* hexagonal Sc3RhPt2Ga3 (space group P-62m, hexagonal): r2SCAN N(E_F) including spin-orbit coupling 0.64 per eV per atom